Task: estimate the r2SCAN meta-GGA result for cleavage through a sheet of Nb on Ru sites in the (0001) plane of Ru in P63/mmc (3.95 Nb per nm² or 1 per 4 primitive cells of the plane, neutral cell, cut between atomic planes 2.13 Å apart) (remark: this method missed its lab check).
Answer: change in relaxed ideal work of fracture per Nb atom (energy at the new surface minus that in the bulk, negative if embrittling) -0.20 eV and change in relaxed work of separation ΔW_sep/W_sep,0 relative to the pure crystal -2.2 %

Q: What does PBEsol ΔSCF on r²SCAN+rVV10 geometries give for a C atom (in C4H10Al; bonded to 3 H and C, and to Cu of the surface; one of 2 alike) of reacted AlEt3 (split into C4H10Al (on Cu and O) and C2H5O (with O from the slab, with no bond to the surface)) on bare Cu2O (111) substrate (coverage 0.81 per nm²) (remark: not checked against measurements; another termination may be more stable; the surface is metastable, as it has a lower form; other products may be lower)?
A: The ΔE_B(C 1s) relative to C bound to 3 H and C in the free Al(C2H5)3 molecule is -0.12 eV.

Task: estimate the r²SCAN on HSE06 geometries result for the V_Ga–S_N center in wurtzite gallium(III) nitride (charge -1, spin 1/2, about C1 symmetry, nucleus: Ga with 3 N at 1.92 to 1.94 Å and 1 S at 2.27 Å, 5.27 Å from the atom with the most spin).
Answer: e²qQ/h for ⁶⁹Ga 22.8 MHz and integrated spin magnetization in the atom's Voronoi volume 0.007 electrons

Task: estimate the LAK on r²SCAN geometries result for an O atom (bonded to 2 In and 1 Ga; 3.83 Å from the defect) at interstitial H (charge +1; as a hydroxyl; nearest metals In at 2.4 Å, In at 2.6 Å, In at 2.7 Å, Ga at 2.8 Å and Ga at 2.8 Å) in In-Ga-Zn oxide (amorphous, 4:1:1 metal atomic ratio) (remark: such values missed their lab check; a learned potential made the glass; includes a lasting rearrangement of the glass).
Answer: C_Q(¹⁷O) 4.93 MHz

Q: What does DD-PBE0 on HSE06 geometries give for the Zr_Al–Ge_Al center in wurtzite aluminium nitride (charge -1, spin 1/2, about Cs symmetry, nucleus: Al with 4 N at 1.85 to 1.90 Å, 3.34 Å from the atom with the most spin, mean of 2 alike)?
A: The ²⁷Al quadrupolar coupling constant is -2.37 MHz and the integrated spin magnetization in the atom's Voronoi volume is 0.007 electrons.

Q: What does transition-state theory on r²SCAN+rVV10 with PBEsol's prefactor give for one adsorbed Al atom at a B-type step (triangular microfacet) of Al(111) with an alternating Al–Ti step edge (remark: this method missed its lab check on barriers; the slab's magnetism may be an artefact; the added element's arrangement is assumed; the prefactor is assumed, and may be tenfold off)?
A: The single-path hop rate of a step-attached adatom along the step foot at 25 °C is 4e+06 s⁻¹, the single-path hop rate of a step-attached adatom along the step foot at 100 °C is 6e+07 s⁻¹, the single-path hop rate of a step-attached adatom along the step foot at 250 °C is 1.3e+09 s⁻¹ and the single-path hop rate of a step-attached adatom along the step foot at 400 °C is 7.3e+09 s⁻¹.

Q: What does HISS give for interstitial H near the interface of monoclinic ZrO2(001) on amorphous SiO2 (1.5 Å into the amorphous SiO2 from interface 1, bonded to 1 O at charge +1, bonded to 1 Si at charge -1) (remark: one site in one model; includes a wider rearrangement of the stack; the H stays a proton, with its electrons on the stack's own atoms; not converged with the cell's size; its depth differs with its charge; the same calculation in HSE06 missed its lab check)?
A: The Hubbard U of the defect level, U_eff, with q = 0 as the middle charge state is -2.04 eV.

Q: What does HSE06 hybrid DFT give for an N dangling bond (backed by two Si) with added H near the interface of Si3N4 on the polar faces of GaN (4.6 Å into the amorphous Si3N4 from interface 2, the N face, (000-1), of GaN against Si3N4) (remark: one site in one model; a lower structure may be missing; not checked against measurements)?
A: The passivation reaction energy E_r (products minus reactants) using H2 molecules as the reference, with the Fermi level halfway between the GaN band edges is -2.20 eV.

Q: What does harmonic transition-state theory on RPBE//rev-vdW-DF2 give for the elementary step AlCl2I* → AlCl2* + I* on the Al/Cu-terminated η2-CuAl(001) surface, with cell axes ordered b < c < a?
A: The log10 of the forward rate coefficient in s⁻¹ at 200 °C is 9.6, the log10 of the forward rate coefficient in s⁻¹ at 300 °C is 10.3, the log10 of the forward rate coefficient in s⁻¹ at 400 °C is 10.7, the common logarithm of the rate constant of the back reaction in s⁻¹ per site, at 300 °C and unit coverages is 11.1 and the reactive sticking coefficient at 300 °C (log10) is 0.0.

Task: estimate the GGA-PBEsol result for Sb at the coincidence interface of Cu(111) with Ta-terminated trigonal Ta2N(0001) (one solute atom per 0.72 nm², matched at 13:9 surface cells, rotated by 13.9°, Ta2N strained by -1.2% and -1.2%) (remark: not checked against measurements; an idealized interface, with no sites tried inside the Ta2N).
Answer: energy change on moving the solute from a substitutional site in bulk Cu to the most stable segregation site -0.29 eV

Task: estimate the PBEsol on HSE06 geometries result for the Tc_Mg defect in B1 magnesia (charge 0, spin 1/2, about D4h symmetry, nucleus: O with 5 Mg at 2.03 to 2.09 Å and 1 Tc at 2.21 Å, 2.21 Å from the atom with the most spin, mean of 2 alike).
Answer: ¹⁷O hyperfine coupling (A_xx + A_yy + A_zz)/3 0.27 MHz, ¹⁷O anisotropic hfi parameter (A∥ − a)/2 0.01 MHz, ¹⁷O NQCC -2.63 MHz and integrated spin magnetization in the atom's Voronoi volume -0.004 electrons

Q: What does RPBE//rev-vdW-DF2 give for the reaction [CH3][N]1[SiH]2[N]([CH3])[C]12[CH3]* → [CH3][N]1[Si]2[N]([CH3])[C]12[CH3]* + H* on Ni/Si-terminated NiSi(010) (axes b < a < c) (remark: not checked against measurements; a pose with a barely broken bond is lower)?
A: The reaction energy E_rxn, non-interacting separate adsorbates is -0.72 eV.